First-principles data

r²SCAN run on hexagonal AgAlO2 (space group P6_3/mmc, hexagonal), gold-for-aluminum substitution (Au_{Al}), 1 of 8 replaced finished: ΔE_sub = 10.4 eV
vdW-DF-cx run on tetragonal Y2CuAl7 (space group P4mm, tetragonal), neutral aluminum vacancy (V_{Al}) (site 2 of 5), 30-atom host supercell finished: electronic density of states near the Fermi level (within about 0.4 eV) = 0.331 states/eV per atom
vdW-DF3-opt2 run on rock-salt YSe (space group Fm-3m), As substituting for Se, 1 in 27 finished: electronic density of states near the Fermi level (within about 0.4 eV) = 0.467 states/eV per atom
PET-OMat-S (machine-learned potential) run on cubic TaRh7 (space group Fm-3m, cubic), ruthenium-for-rhodium substitution (Ru_{Rh}) (next to 12 Rh), 1 of 28 replaced finished: ΔE_sub = 0.0 eV
HSE03 run on tetragonal MgY3Ir2(110) slab (space group P4/mmm, tetragonal), d_slab = 9.8 Å finished: theoretical E_gap = 0.0 eV
HSE run on Nb2Fe3Al (space group P63/mmc) finished: average volume per atom = 15 Å³ per atom
mTASK run on spinel CdRh2O4, neutral rhodium vacancy (V_{Rh}), 28-atom host supercell finished: M_tot per cell = 1 Bohr magnetons, highest spin magnetic moment among all atomic sites = 0.363 Bohr magnetons
MACE-MPA-0 (machine-learned potential) run on rhombohedral Ag4Co3IrTe8 (space group R-3m, rhombohedral) finished: VRH shear modulus G = 18.63 GPa, polycrystalline Young's modulus (Hill) = 50.53 GPa, elastic stiffness constant C11 = 82.98 GPa, elastic stiffness constant C12 = 36.91 GPa, elastic stiffness constant C13 = 37.03 GPa, elastic stiffness constant C33 = 159.2 GPa
vdW-DF-cx run on NbNi2Si2 (space group I4/mmm), Co substituting for Ni, 1 in 10 (remark: doubtful: it includes the strain energy of another functional's geometry) finished: ΔE_sub = 0.2 eV
TASK run on Rb2TeBr6 (space group I4/m), (101) surface, 18.6 Å film finished: electron affinity χ = 3.3 eV
DFT-LDA run on cubic MnFeSi2 (space group Fm-3m, cubic), gallium-for-silicon substitution (Ga_{Si}), 1 of 16 replaced finished: electronic density of states near the Fermi level (within about 0.4 eV) = 0.787 states/eV per atom
r²SCAN run on trigonal TiNbFe4(10-10) slab (space group P-3m1, trigonal), d_slab = 4.0 Å (remark: doubtful) finished: electronic density of states near the Fermi level (within about 0.2 eV) = 1.177 states/eV per atom, electron spin polarization in an energy window around EF = -38.91 %, highest spin magnetic moment among all atomic sites = 2.829 Bohr magnetons
optB86b-vdW run on monoclinic In7GaAs8 (space group P2, monoclinic), tin-for-arsenic substitution (Sn_{As}) (site 4 of 4), 1 of 16 replaced (remark: doubtful: it includes the strain energy of another functional's geometry) finished: ΔE_sub = 1.1 eV
HSE run on Pt3Al (space group P4/mbm) finished: electronic density of states near the Fermi level (within about 0.4 eV) = 0.406 states/eV per atom
HSE run on orthorhombic NbMoN2 (space group Pmma, orthorhombic), neutral interstitial nitrogen (N_{i}), relative to the pure elements, supercell of 32 atoms (remark: doubtful: it includes the strain energy of another functional's geometry) finished: E_f = 2.5 eV
BEEF-vdW run on Sc3Ni2Ga (space group P4/mmm) (remark: doubtful: it includes the strain energy of another functional's geometry) finished: heat of formation = -0.5 eV/atom
GGA-PBEsol run on Mn2Zn5, (001) thin film, approximately 10 Å in thickness, {11-23}-oriented in the parent hexagonal frame, iron in place of the outermost manganese finished: electronic density of states near the Fermi level (within about 0.2 eV) = 0.621 states/eV per atom, electron spin polarization in an energy window around EF = -39.23 %, highest spin magnetic moment among all atomic sites = 2.922 Bohr magnetons
LDA+U run on orthorhombic VOBr2 (space group Immm, orthorhombic) finished: theoretical E_gap = 0.4 eV
GGA-PBEsol run on hexagonal MnFe3 (space group P6_3/mmc, hexagonal) (remark: doubtful) finished: electronic density of states near the Fermi level (within about 0.2 eV) = 0.941 states/eV per atom, electron spin polarization in an energy window around EF = -19.64 %, VRH shear modulus G = 185.7 GPa, polycrystalline Young's modulus (Hill) = 444.1 GPa, elastic stiffness constant C11 = 513.5 GPa, elastic stiffness constant C12 = 164.1 GPa
r2SCAN+rVV10 run on orthorhombic CoSi (space group Pnma, orthorhombic) finished: average volume per atom = 11 Å³ per atom
vdW-DF2 run on tetragonal Y2CuZnAs2O2 (space group P-4m2, tetragonal) finished: electronic density of states near the Fermi level (within about 0.4 eV) = 0.217 states/eV per atom
r2SCAN+D3(BJ) run on monoclinic HfTiSe3Te (space group Pm, monoclinic) finished: electronic density of states near the Fermi level (within about 0.2 eV) = 0.200 states/eV per atom
r2SCAN+rVV10 run on monoclinic Mo2Re2S5Te3 (space group Pm, monoclinic), arsenic-for-sulfur substitution (As_{S}) (site 4 of 5), 1 of 10 replaced finished: ΔE_sub = 0.6 eV
HSE run on cubic Hf3SiO8 (space group P-43m, cubic), germanium-for-silicon substitution (Ge_{Si}), 1 of 4 replaced finished: a-axis length = 5.006 Å, ⟨d⟩ from the doped site to its 4 NNs = 1.778 Å, change in cell volume per atom = 0.593 %